{"compound": "VCu", "space_group": "P4/nmm", "system": "at 16 GPa", "method": "DFT-LDA", "cell volume per atom [Å³/atom]": 11}
{"compound": "trigonal Hf3GeSn2", "space_group": "#156", "method": "r²SCAN", "remark": "without LO-TO splitting", "maximum zone-center phonon frequency (no LO-TO splitting) [cm^-1]": 216}
{"compound": "trigonal Ag2SrBaP2", "space_group": "#164", "method": "M05-2X", "calculated direct gap Eg,dir [eV]": 3.158}
{"compound": "Cd3HgZn3Te7", "space_group": "R3m", "method": "Stillinger-Weber (force field)", "G_VRH [GPa]": 19.51, "Hill Young's modulus EH [GPa]": 51.52, "c11 [GPa]": 80.80, "c12 [GPa]": 36.23, "c13 [GPa]": 30.90, "c33 [GPa]": 73.02}
{"compound": "RbKLiAs", "space_group": "P21/m", "method": "MACE-MPA-0 (machine-learned potential)", "K0 [GPa]": 15}
{"compound": "AgYO2", "space_group": "P63/mmc", "system": "on the lattice of KYO2", "method": "DFT-LDA", "calculated electronic band gap [eV]": 0.9}
{"compound": "orthorhombic InLuCsF7", "space_group": "#38", "method": "GGA-PBEsol", "remark": "doubtful", "hole effective mass mh* harmonically averaged over directions [m₀]": 5.563}
{"compound": "Sn6SSe3Te2", "space_group": "Pmm2", "method": "SevenNet-0 (machine-learned potential)", "cell volume per atom [Å³/atom]": 29}
{"compound": "AgMg2GaSe4", "space_group": "I-42m", "method": "GGA-PBEsol", "electron effective mass [m₀]": 0.13}
{"compound": "Ba4AgZn", "space_group": "P4/mmm", "method": "vdW-DF-cx", "cell volume per atom [Å³/atom]": 40}
{"compound": "hexagonal SnCo3CaGe", "space_group": "#187", "method": "PET-OMat-S (machine-learned potential)", "ΔEf [eV atom⁻¹]": -0.2}
{"compound": "hexagonal TiSc2O", "space_group": "#194", "system": "on the lattice of Sc2ZrO", "method": "HSE", "calculated electronic band gap [eV]": 0.0}
{"compound": "monoclinic RhSc5", "space_group": "#12", "method": "PET-MAD-S 1.6 (machine-learned potential)", "ΔEf [eV atom⁻¹]": -0.4}
{"compound": "tetragonal Zn2OS", "space_group": "#122", "method": "r²SCAN", "cell volume per atom [Å³/atom]": 15}
{"compound": "rhombohedral ordered Si1.5Ge1.5N4", "space_group": "#166", "method": "GGA-PBEsol", "cell volume per atom [Å³/atom]": 9}
{"compound": "tetragonal ZrTi4N4", "space_group": "#87", "method": "HSE", "cell volume per atom [Å³/atom]": 11}